ZrTi2Se6 [C2/m], ε_biax = +2% in the (001) plane | DFT (LDA) | density of states within about 0.2 eV of the Fermi level: 0.237 states/eV per atom
Sn3ZnS4 [R-3m] | r²SCAN+SOC | density of states within about 0.2 eV of the Fermi level: 0.071 states/eV per atom
Hf5Ru3 [P4/mmm], in the Ti5Ru3 lattice | DFT (LDA) | density of states within about 0.2 eV of the Fermi level: 0.555 states/eV per atom
ZrPoTe [P63mc] | LDA (VWN) | density of states within about 0.2 eV of the Fermi level: 0.375 states/eV per atom
AuAl [Cmcm] | DFT-PBEsol | density of states within about 0.2 eV of the Fermi level: 0.260 states/eV per atom | mean Fermi velocity: 11.19 10⁵ m/s
Sc3Mn2PtGe3 [Amm2], FM state | DFT-PBEsol | density of states within about 0.2 eV of the Fermi level: 0.650 states/eV per atom | spin polarisation near the Fermi level: -27.79 % | largest spin moment on one atom: 2.013 μB
Zr2CuAsP [P3m1], at 7.5 GPa | r²SCAN+SOC | density of states within about 0.2 eV of the Fermi level: 0.487 states/eV per atom
NbW6Al [R-3m] | DFT-PBEsol | density of states within about 0.2 eV of the Fermi level: 0.622 states/eV per atom | shear modulus (Hill average): 108.0 GPa | Young's modulus (Hill average): 286.0 GPa | elastic constant C11: 432.7 GPa | elastic constant C12: 210.2 GPa | elastic constant C13: 177.4 GPa